Calculations on LuPtIn intermetallic [No. 189] (crystal structure from r2SCAN) with LAK + Boltzmann transport with a constant mean free path (remark: not checked against measurements) yield a Δρ_⊥/ρ_0 (orbital, averaged over three axes, Bλ = 100 T·nm) of 3.1 %, a Δρ_⊥/ρ_0 (orbital, averaged over three axes, Bλ = 1000 T·nm) of 52 %, an ordinary (orbital) longitudinal magnetoresistance averaged over three axes at a field–mean-free-path product of 100 T nm of 1.1 % and an ordinary (orbital) longitudinal magnetoresistance averaged over three axes at a field–mean-free-path product of 1000 T nm of 18 %.
With HSE06 + Boltzmann transport with a constant mean free path, we obtain for TiRuSi (titanium ruthenium silicide) [No. 46] (after r2SCAN structural relaxation, unit cell with c < a < b) (remark: not checked against measurements) a Δρ_⊥/ρ_0 (orbital, averaged over three axes, Bλ = 100 T·nm) of 1.7 %, a Δρ_⊥/ρ_0 (orbital, averaged over three axes, Bλ = 1000 T·nm) of 42 %, an ordinary (orbital) longitudinal magnetoresistance averaged over three axes at a field–mean-free-path product of 100 T nm of 0.50 % and an ordinary (orbital) longitudinal magnetoresistance averaged over three axes at a field–mean-free-path product of 1000 T nm of 9.2 %.